Cr3GaB4 in Pmmm, under biaxial strain of +3.6% in the (001) plane / PBEsol / density of states N(E) averaged over approximately E_F ± 0.2 eV 0.602 states/eV per atom / strain energy E_s 33.84 meV/atom / average in-plane stress (tensile positive) 16.99 GPa
CoNiGeSi in Pmm2, under biaxial strain of -1% in the (100) plane / LAK (remark: doubtful: the average over energy may be far from the value at the Fermi level itself, and can even change the other way) / density of states N(E) averaged over approximately E_F ± 0.2 eV 0.530 states/eV per atom
LuTiNbAl in Pmm2 / PBEsol / density of states N(E) averaged over approximately E_F ± 0.2 eV 1.172 states/eV per atom / mean magnitude of the group velocity on the Fermi surface 2.391 10⁵ m/s
Cd2SeTe in Pmmn / rev-vdW-DF2 / density of states N(E) averaged over approximately E_F ± 0.2 eV 0.354 states/eV per atom